Relaxed structures from a DFT study of In on Al's site at the 1/2⟨110⟩ 60° dislocation in Al (Fm-3m)

They can include metastable forms and reference structures, such as a clean host or a free molecule. Learned potentials proposed many of the starting structures, and made any amorphous part.

The defect in the dipole's cell (Al629In), relaxed in PBEsol with the first 423 atoms held:
630
Lattice="43.3893 0 -0.7098 1.2841 27.7781 0.7352 0 0 8.5178" pbc="T T T"
Al 25.912 0.876 -0.267
Al 20.826 1.059 -0.305
Al 42.283 10.453 -0.291
Al 39.009 12.646 -0.262
Al 30.989 0.85 -0.162
Al 27.617 3.15 -0.191
Al 22.583 3.271 -0.233
Al 24.313 5.518 -0.17
Al 40.767 8.048 -0.192
Al 37.442 10.248 -0.186
Al 36.067 0.99 -0.058
Al 32.639 3.179 -0.118
Al 37.671 3.33 -0.068
Al 29.294 5.449 -0.14
Al 34.268 5.519 -0.109
Al 39.254 5.678 -0.104
Al 35.867 7.873 -0.133
Al 41.154 1.187 -0.003
Al 42.734 3.523 -0.03
Al 2.209 8.272 0.344
Al 3.698 10.674 0.251
Al 0.896 5.864 0.652
Al 35.736 26.431 0.666
Al 2.873 1.386 0.794
Al 4.491 3.717 0.83
Al 39.265 24.295 0.781
Al 44.328 24.488 0.819
Al 40.845 26.63 0.753
Al 41.233 19.77 0.943
Al 42.745 22.14 0.854
Al 8.019 1.49 0.991
Al 42.991 15.171 1.014
Al 39.718 17.365 1.043
Al 23.372 0.953 1.127
Al 18.273 1.177 1.109
Al 13.153 1.408 1.09
Al 9.747 3.768 1.118
Al 6.125 5.994 1.135
Al 41.42 12.756 1.096
Al 28.449 0.841 1.194
Al 25.104 3.194 1.203
Al 20.053 3.373 1.179
Al 14.944 3.61 1.175
Al 21.814 5.596 1.242
Al 43.195 8.152 1.166
Al 39.868 10.345 1.187
Al 33.527 0.907 1.316
Al 30.129 3.143 1.265
Al 35.153 3.246 1.332
Al 26.805 5.466 1.262
Al 31.78 5.468 1.298
Al 36.758 5.592 1.316
Al 16.768 5.804 1.251
Al 41.759 5.77 1.322
Al 11.492 6.012 1.274
Al 18.676 8.045 1.302
Al 38.322 7.954 1.264
Al 13.914 8.303 1.338
Al 38.609 1.086 1.392
Al 40.196 3.424 1.367
Al 9.278 8.399 1.398
Al 15.6 10.571 1.396
Al 10.841 10.766 1.463
Al 12.485 13.056 1.479
Al 14.131 15.335 1.505
Al 9.285 15.421 1.545
Al 15.8 17.611 1.541
Al 2.543 26.828 1.519
Al 4.59 8.361 1.597
Al 6.091 10.733 1.584
Al 7.673 13.087 1.55
Al 4.438 15.35 1.617
Al 1.169 17.57 1.647
Al 6.042 17.709 1.586
Al 10.927 17.733 1.557
Al 2.744 19.945 1.594
Al 12.593 20.028 1.586
Al 7.667 20.05 1.58
Al 4.342 22.299 1.57
Al 14.298 22.302 1.631
Al 9.317 22.37 1.6
Al 5.97 24.639 1.578
Al 7.621 26.969 1.622
Al 2.851 12.971 1.67
Al 16.026 24.549 1.694
Al 10.992 24.67 1.651
Al 12.698 26.944 1.728
Al 1.298 10.569 1.763
Al 17.784 26.762 1.766
Al 1.9 3.621 2.147
Al 38.295 26.529 2.14
Al 0.314 1.288 2.159
Al 3.465 5.945 2.217
Al 36.709 24.197 2.152
Al 41.802 24.394 2.223
Al 43.389 26.731 2.198
Al 5.437 1.463 2.298
Al 43.678 19.864 2.326
Al 40.24 22.048 2.268
Al 7.12 3.751 2.441
Al 43.83 12.869 2.449
Al 42.132 17.473 2.403
Al 20.826 1.059 2.534
Al 15.714 1.298 2.523
Al 10.59 1.477 2.476
Al 42.283 10.453 2.548
Al 40.58 15.061 2.495
Al 25.912 0.876 2.572
Al 27.617 3.15 2.649
Al 22.583 3.271 2.606
Al 17.508 3.488 2.596
Al 12.357 3.721 2.583
Al 40.767 8.048 2.648
Al 39.009 12.646 2.577
Al 30.989 0.85 2.677
Al 32.639 3.179 2.722
Al 29.294 5.449 2.7
Al 24.312 5.518 2.669
Al 34.268 5.519 2.73
Al 19.304 5.694 2.663
Al 39.254 5.678 2.736
Al 14.176 5.92 2.684
Al 8.78 6.023 2.666
Al 35.867 7.873 2.706
Al 16.274 8.166 2.736
Al 37.442 10.248 2.653
Al 36.067 0.99 2.781
Al 41.154 1.187 2.837
Al 37.671 3.33 2.771
Al 42.734 3.523 2.809
Al 11.592 8.408 2.785
Al 17.988 10.436 2.791
Al 13.221 10.698 2.846
Al 6.946 8.365 2.88
Al 8.466 10.761 2.934
Al 14.886 12.964 2.875
Al 10.078 13.096 2.929
Al 16.541 15.235 2.907
Al 11.711 15.399 2.942
Al 5.264 13.044 3.023
Al 6.861 15.402 2.995
Al 3.602 17.651 3.031
Al 8.484 17.739 2.988
Al 13.367 17.689 2.969
Al 5.204 20.01 3.003
Al 15.051 19.967 3.008
Al 10.131 20.057 3.002
Al 1.852 22.226 2.984
Al 6.83 22.35 3.002
Al 11.806 22.353 3.037
Al 3.457 24.572 2.968
Al 8.481 24.676 3.034
Al 5.082 26.911 2.983
Al 3.698 10.674 3.091
Al 2.017 15.271 3.087
Al 16.796 22.224 3.058
Al 18.557 24.448 3.121
Al 13.506 24.626 3.097
Al 10.161 26.978 3.105
Al 2.209 8.272 3.184
Al 20.337 26.644 3.191
Al 15.237 26.868 3.173
Al 0.896 5.864 3.491
Al 35.736 26.431 3.505
Al 2.873 1.386 3.633
Al 39.265 24.295 3.62
Al 40.845 26.63 3.592
Al 4.491 3.717 3.669
Al 42.745 22.14 3.694
Al 44.328 24.488 3.658
Al 8.019 1.49 3.83
Al 41.233 19.77 3.782
Al 18.273 1.177 3.948
Al 13.153 1.408 3.929
Al 41.42 12.756 3.935
Al 42.991 15.171 3.853
Al 39.718 17.365 3.882
Al 28.449 0.841 4.033
Al 23.372 0.953 3.966
Al 25.104 3.194 4.042
Al 20.053 3.373 4.018
Al 14.944 3.61 4.014
Al 9.747 3.768 3.958
Al 6.125 5.994 3.974
Al 43.195 8.152 4.005
Al 39.868 10.345 4.027
Al 30.129 3.143 4.105
Al 26.805 5.466 4.102
Al 31.78 5.468 4.137
Al 21.814 5.596 4.082
Al 16.768 5.804 4.09
Al 11.492 6.012 4.114
Al 18.676 8.045 4.142
Al 38.322 7.954 4.104
Al 33.527 0.907 4.155
Al 38.609 1.086 4.231
Al 35.153 3.246 4.171
Al 40.196 3.424 4.206
Al 36.758 5.592 4.155
Al 41.759 5.77 4.161
Al 13.914 8.303 4.177
Al 9.278 8.399 4.238
Al 15.6 10.571 4.235
Al 10.841 10.766 4.302
Al 12.485 13.056 4.318
Al 14.131 15.335 4.344
Al 4.59 8.361 4.436
Al 6.091 10.733 4.423
Al 7.673 13.087 4.389
Al 9.285 15.421 4.384
Al 15.8 17.611 4.38
Al 6.042 17.709 4.425
Al 10.927 17.733 4.397
Al 2.744 19.945 4.433
Al 12.593 20.028 4.425
Al 7.667 20.05 4.419
Al 4.342 22.299 4.409
Al 9.317 22.37 4.44
Al 5.97 24.639 4.417
Al 2.543 26.828 4.358
Al 2.851 12.971 4.509
Al 4.438 15.35 4.456
Al 1.169 17.57 4.487
Al 14.298 22.302 4.47
Al 16.026 24.549 4.533
Al 10.992 24.67 4.49
Al 7.621 26.969 4.461
Al 1.298 10.569 4.602
Al 17.784 26.762 4.605
Al 12.698 26.944 4.567
Al 0.314 1.288 4.998
Al 1.9 3.621 4.986
Al 36.709 24.197 4.991
Al 38.295 26.529 4.98
Al 43.389 26.731 5.037
Al 5.437 1.463 5.137
Al 3.465 5.945 5.056
Al 40.24 22.048 5.107
Al 41.802 24.394 5.062
Al 42.132 17.473 5.243
Al 43.678 19.864 5.165
Al 10.59 1.477 5.316
Al 7.12 3.751 5.281
Al 43.83 12.869 5.289
Al 40.58 15.061 5.334
Al 25.912 0.876 5.411
Al 20.826 1.059 5.374
Al 15.714 1.298 5.362
Al 22.583 3.271 5.445
Al 17.508 3.488 5.436
Al 12.357 3.721 5.422
Al 42.283 10.453 5.387
Al 39.009 12.646 5.417
Al 30.989 0.85 5.516
Al 27.617 3.15 5.488
Al 29.294 5.449 5.539
Al 24.312 5.518 5.508
Al 19.304 5.694 5.502
Al 14.176 5.92 5.523
Al 8.78 6.023 5.506
Al 35.867 7.873 5.545
Al 40.767 8.048 5.487
Al 37.442 10.248 5.493
Al 36.067 0.99 5.62
Al 32.639 3.179 5.561
Al 37.671 3.33 5.61
Al 42.734 3.523 5.648
Al 34.268 5.519 5.57
Al 39.254 5.678 5.575
Al 16.274 8.166 5.576
Al 11.592 8.408 5.624
Al 17.988 10.436 5.63
Al 41.154 1.187 5.676
Al 6.946 8.365 5.72
Al 13.221 10.698 5.685
Al 14.886 12.964 5.714
Al 16.541 15.235 5.746
Al 8.466 10.761 5.773
Al 10.078 13.096 5.768
Al 6.861 15.402 5.835
Al 11.711 15.399 5.781
Al 8.484 17.739 5.827
Al 13.367 17.689 5.809
Al 5.204 20.01 5.842
Al 15.051 19.967 5.847
Al 10.131 20.057 5.841
Al 1.852 22.226 5.823
Al 6.83 22.35 5.841
Al 3.457 24.572 5.807
Al 5.082 26.911 5.823
Al 3.698 10.674 5.93
Al 5.264 13.044 5.863
Al 2.017 15.271 5.926
Al 3.602 17.651 5.871
Al 16.796 22.224 5.897
Al 11.806 22.353 5.877
Al 13.506 24.626 5.936
Al 8.481 24.676 5.873
Al 10.161 26.978 5.945
Al 2.209 8.272 6.023
Al 18.557 24.448 5.96
Al 20.337 26.644 6.031
Al 15.237 26.868 6.012
Al 0.896 5.864 6.33
Al 35.736 26.431 6.344
Al 40.845 26.63 6.432
Al 2.873 1.386 6.472
Al 4.491 3.717 6.508
Al 42.745 22.14 6.533
Al 39.265 24.295 6.459
Al 44.328 24.488 6.497
Al 41.233 19.77 6.622
Al 8.019 1.49 6.669
Al 42.991 15.171 6.692
Al 39.718 17.365 6.722
Al 23.372 0.953 6.806
Al 18.273 1.177 6.787
Al 13.153 1.408 6.769
Al 9.747 3.768 6.797
Al 6.125 5.994 6.814
Al 43.195 8.152 6.845
Al 41.42 12.756 6.775
Al 28.449 0.841 6.873
Al 30.129 3.143 6.944
Al 25.104 3.194 6.882
Al 20.053 3.373 6.858
Al 14.944 3.61 6.853
Al 26.805 5.466 6.941
Al 21.814 5.596 6.921
Al 16.768 5.804 6.929
Al 38.322 7.954 6.943
Al 39.868 10.345 6.866
Al 33.527 0.907 6.995
Al 35.153 3.246 7.01
Al 40.196 3.424 7.046
Al 31.78 5.468 6.976
Al 36.758 5.592 6.995
Al 41.759 5.77 7
Al 11.493 6.012 6.953
Al 18.676 8.045 6.981
Al 13.914 8.303 7.016
Al 38.609 1.086 7.071
Al 9.278 8.399 7.077
Al 15.6 10.571 7.074
Al 10.841 10.766 7.142
Al 7.673 13.087 7.228
Al 12.485 13.056 7.157
Al 14.131 15.335 7.183
Al 9.285 15.421 7.223
Al 15.8 17.611 7.219
Al 10.927 17.733 7.236
Al 4.342 22.299 7.248
Al 2.543 26.828 7.197
Al 4.59 8.361 7.275
Al 6.091 10.733 7.262
Al 2.851 12.971 7.348
Al 4.438 15.35 7.295
Al 1.169 17.57 7.326
Al 6.042 17.709 7.265
Al 2.744 19.945 7.273
Al 12.593 20.028 7.264
Al 7.667 20.05 7.258
Al 14.298 22.302 7.31
Al 9.317 22.37 7.279
Al 5.97 24.639 7.256
Al 10.992 24.67 7.33
Al 7.621 26.969 7.301
Al 1.298 10.569 7.442
Al 16.026 24.549 7.372
Al 17.784 26.762 7.445
Al 12.698 26.944 7.406
Al 0.314 1.288 7.838
Al 1.9 3.621 7.826
Al 36.709 24.197 7.831
Al 38.295 26.529 7.819
Al 3.465 5.945 7.895
Al 40.24 22.048 7.947
Al 41.802 24.394 7.901
Al 43.389 26.731 7.876
Al 5.437 1.463 7.977
Al 43.678 19.864 8.005
Al 7.12 3.751 8.12
Al 43.83 12.869 8.128
Al 42.132 17.473 8.082
Al 15.714 1.298 8.202
Al 10.59 1.477 8.155
Al 40.58 15.061 8.174
Al 17.508 3.488 8.275
Al 12.357 3.721 8.262
Al 19.304 5.694 8.341
Al 8.78 6.023 8.345
Al 14.176 5.92 8.362
Al 16.274 8.166 8.415
Al 11.592 8.408 8.464
Al 17.988 10.436 8.47
Al 13.221 10.698 8.524
Al 6.946 8.365 8.559
Al 8.466 10.761 8.613
Al 14.886 12.964 8.553
Al 10.078 13.096 8.607
Al 16.541 15.235 8.586
Al 11.711 15.399 8.621
Al 13.367 17.689 8.648
Al 3.457 24.572 8.647
Al 5.264 13.044 8.702
Al 6.861 15.402 8.674
Al 3.602 17.651 8.71
Al 8.484 17.739 8.667
Al 5.204 20.01 8.681
Al 15.051 19.967 8.687
Al 10.131 20.057 8.68
Al 1.852 22.226 8.663
Al 16.796 22.224 8.737
Al 6.83 22.35 8.681
Al 11.806 22.353 8.716
Al 8.481 24.676 8.713
Al 5.082 26.911 8.662
Al 2.017 15.271 8.766
Al 18.557 24.448 8.8
Al 13.506 24.626 8.776
Al 10.161 26.978 8.784
Al 20.337 26.644 8.87
Al 15.237 26.868 8.852
Al 34.177 12.466 -0.158
Al 26.017 7.786 -0.127
Al 30.946 7.764 -0.12
Al 21.107 7.937 -0.126
Al 27.685 10.072 -0.1
Al 32.572 10.106 -0.128
Al 22.806 10.199 -0.081
Al 29.331 12.371 -0.09
Al 30.938 14.731 -0.094
Al 24.466 12.458 -0.047
Al 26.094 14.693 -0.024
Al 24.678 19.504 0.129
Al 29.335 19.527 0.085
Al 27.16 21.859 0.198
Al 32.497 21.828 0.337
Al 23.668 24.208 0.29
Al 28.884 24.079 0.354
Al 25.454 26.42 0.373
Al 30.601 26.337 0.476
Al 34.125 24.104 0.63
Al 37.715 21.954 0.808
Al 38.173 14.948 1.141
Al 36.406 19.547 1.119
Al 36.596 12.546 1.212
Al 34.926 17.144 1.207
Al 23.557 7.849 1.292
Al 28.481 7.757 1.298
Al 33.408 7.806 1.297
Al 25.241 10.118 1.33
Al 30.132 10.067 1.309
Al 35.011 10.166 1.267
Al 31.754 12.413 1.299
Al 33.353 14.772 1.272
Al 20.39 10.31 1.353
Al 26.899 12.39 1.357
Al 22.065 12.578 1.393
Al 17.277 12.838 1.433
Al 28.549 14.653 1.39
Al 23.714 14.848 1.426
Al 30.203 17.067 1.39
Al 31.672 19.458 1.43
Al 18.934 15.109 1.468
Al 25.329 17.132 1.501
Al 20.607 17.382 1.511
Al 26.986 19.5 1.559
Al 22.322 19.653 1.567
Al 17.497 19.882 1.587
Al 24.452 21.898 1.619
Al 19.307 22.128 1.639
Al 29.853 21.828 1.66
Al 26.254 24.119 1.722
Al 21.103 24.333 1.705
Al 28.023 26.351 1.828
Al 22.893 26.523 1.778
Al 31.508 24.079 1.871
Al 33.18 26.361 2.004
Al 35.147 21.875 2.078
Al 38.807 19.665 2.426
Al 37.319 17.248 2.537
Al 35.765 14.845 2.628
Al 26.017 7.787 2.714
Al 30.947 7.764 2.719
Al 21.108 7.938 2.713
Al 27.685 10.072 2.742
Al 32.574 10.104 2.711
Al 34.178 12.465 2.679
Al 30.952 14.723 2.746
Al 32.554 17.083 2.718
Al 34.028 19.46 2.709
Al 22.81 10.205 2.759
Al 29.335 12.368 2.757
Al 24.479 12.481 2.793
Al 19.668 12.703 2.832
Al 26.127 14.765 2.815
Al 21.322 14.973 2.868
Al 27.76 17.071 2.881
Al 22.976 17.245 2.917
Al 18.212 17.507 2.948
Al 29.325 19.429 2.909
Al 24.665 19.519 2.982
Al 19.923 19.777 2.999
Al 27.134 21.854 3.046
Al 21.847 22.018 3.051
Al 23.667 24.212 3.128
Al 32.492 21.826 3.177
Al 28.877 24.073 3.195
Al 25.454 26.421 3.21
Al 30.6 26.336 3.315
Al 34.122 24.103 3.47
Al 37.715 21.954 3.647
Al 38.173 14.948 3.981
Al 34.933 17.144 4.047
Al 36.408 19.546 3.959
Al 28.481 7.756 4.137
Al 33.409 7.806 4.136
Al 23.558 7.851 4.131
Al 30.134 10.062 4.148
Al 35.011 10.166 4.107
Al 31.76 12.405 4.139
Al 36.596 12.545 4.052
Al 33.361 14.767 4.111
Al 25.243 10.126 4.168
Al 20.39 10.31 4.191
Al 26.901 12.415 4.193
Al 22.067 12.58 4.231
Al 28.542 14.71 4.198
Al 30.165 17.053 4.189
Al 17.277 12.838 4.272
Al 23.721 14.852 4.264
Al 18.934 15.109 4.307
Al 25.367 17.128 4.304
Al 31.662 19.455 4.267
Al 20.6 17.382 4.351
Al 27 19.448 4.373
Al 22.311 19.656 4.408
Al 17.498 19.882 4.427
Al 29.833 21.803 4.485
Al 24.442 21.909 4.462
Al 19.307 22.129 4.479
Al 21.102 24.333 4.545
Al 26.248 24.125 4.559
Al 22.894 26.523 4.618
Al 31.497 24.071 4.709
Al 28.021 26.353 4.666
Al 33.177 26.357 4.842
Al 35.148 21.873 4.916
Al 38.808 19.665 5.265
Al 37.32 17.248 5.378
Al 34.178 12.465 5.521
Al 35.766 14.846 5.469
Al 32.55 17.082 5.539
Al 34.024 19.459 5.546
Al 26.017 7.787 5.552
Al 30.947 7.763 5.559
Al 21.108 7.938 5.553
Al 27.685 10.074 5.577
Al 32.573 10.104 5.552
Al 22.809 10.205 5.597
Al 29.334 12.371 5.581
Al 24.478 12.48 5.632
Al 30.954 14.717 5.573
Al 27.775 17.054 5.622
Al 19.667 12.703 5.67
Al 26.126 14.762 5.659
Al 21.321 14.972 5.705
Al 22.973 17.244 5.739
Al 18.212 17.507 5.789
Al 29.323 19.426 5.759
Al 24.665 19.515 5.803
Al 19.923 19.777 5.842
Al 27.143 21.867 5.864
Al 21.846 22.018 5.893
Al 32.499 21.827 6.014
Al 28.876 24.081 6.03
Al 23.666 24.211 5.97
Al 25.453 26.42 6.051
Al 30.6 26.336 6.154
Al 34.125 24.104 6.308
Al 37.715 21.954 6.486
Al 38.173 14.948 6.821
Al 36.407 19.546 6.797
Al 35.011 10.166 6.947
Al 36.596 12.546 6.892
Al 34.925 17.144 6.887
Al 23.558 7.849 6.97
Al 28.481 7.757 6.975
Al 33.409 7.807 6.976
Al 25.241 10.12 7.006
Al 30.131 10.068 6.986
Al 20.389 10.31 7.03
Al 26.898 12.393 7.029
Al 31.754 12.412 6.98
Al 28.553 14.655 7.007
Al 33.352 14.772 6.953
Al 30.205 17.05 6.989
Al 22.064 12.577 7.069
Al 17.277 12.838 7.111
Al 23.71 14.845 7.102
Al 18.934 15.109 7.147
Al 25.327 17.122 7.103
Al 31.663 19.459 7.108
Al 20.606 17.382 7.192
Al 26.988 19.516 7.187
Al 22.321 19.652 7.248
Al 17.497 19.882 7.267
Al 29.861 21.841 7.311
Al 24.451 21.899 7.301
Al 19.307 22.129 7.318
Al 26.252 24.119 7.4
Al 21.103 24.333 7.385
Al 31.513 24.082 7.549
Al 28.022 26.352 7.507
Al 22.894 26.523 7.458
Al 33.181 26.362 7.681
Al 35.148 21.873 7.757
Al 38.808 19.665 8.105
Al 37.319 17.248 8.216
Al 35.763 14.846 8.307
Al 32.537 17.087 8.39
Al 34.024 19.458 8.385
Al 19.668 12.703 8.51
Al 21.323 14.973 8.546
In 27.77 17.06 8.508
Al 22.988 17.241 8.586
Al 18.212 17.507 8.627
Al 19.926 19.777 8.679
Al 21.847 22.017 8.73
